First-principles data

At the DFT (LDA) level, the point defect B_Be[0] (11-fold site) in tetragonal Be4B (space group #129) (supercell of 40 atoms) shows a near-Fermi-level density of states (DOS, window half-width ≈ 0.4 eV) of 0.094 states/eV per atom.
According to v2-sregTM, monoclinic K2Fe2AlGaH12 (space group #5) has a calculated band gap of 1.5 eV.
At the DFT-r2SCAN level, the point defect Ga_i[0] in triclinic InGa5Al2Sb8 (space group #1) (supercell of 32 atoms) shows a maximum host-atom displacement Δr_max of 0.101 Å.
According to DFT-PBEsol, tetragonal ScCoC2 (100) (space group #129) (8.3-Å-thick slab) has a work function of 4.0 eV.